Calculated properties

Pb3SSeTe (#156) by MACE-MPA-0 (machine-learned potential) (remark: without LO-TO splitting) -> top zone-centre optical mode 214 1/cm
C4Br4S3 (#2) by rVV10 (remark: without LO-TO splitting) -> top zone-centre optical mode 1360 1/cm
Mg2Cd2S2TeSe (#123) by PET-MAD-S 1.6 (machine-learned potential) (remark: without LO-TO splitting) -> top zone-centre optical mode 278 1/cm
YSc4GaN6 (#10) by SevenNet-l3i5 (machine-learned potential) (remark: without LO-TO splitting) -> top zone-centre optical mode 652 1/cm
HgCdSTe (#160), ε_biax = +1% in the (0001) plane by Stillinger-Weber (force field) (remark: without LO-TO splitting) -> top zone-centre optical mode 323 1/cm
URhGa5 (P4/mmm), +0.8% uniaxial strain along [100] by MACE-MPA-0 (machine-learned potential) (remark: without LO-TO splitting) -> top zone-centre optical mode 243 1/cm
Cr2AuSe4 (#227) by PET-OMat-S (machine-learned potential) (remark: without LO-TO splitting) -> top zone-centre optical mode 273 1/cm
RbK4AgAs2 (R-3m) by MACE-MPA-0 (machine-learned potential) (remark: without LO-TO splitting) -> top zone-centre optical mode 191 1/cm
TaRuPd4 (#216) by DFT (PBEsol) (remark: without LO-TO splitting) -> top zone-centre optical mode 390 1/cm
La3Pt2CuIn3 (#189) by DFT (PBEsol) (remark: without LO-TO splitting) -> top zone-centre optical mode 171 1/cm
Hf4TlGaN2 (#187) by PET-OMat-S (machine-learned potential) (remark: without LO-TO splitting) -> top zone-centre optical mode 523 1/cm
AlB4N5 (#44) by DFT (PBEsol) (remark: without LO-TO splitting) -> top zone-centre optical mode 1141 1/cm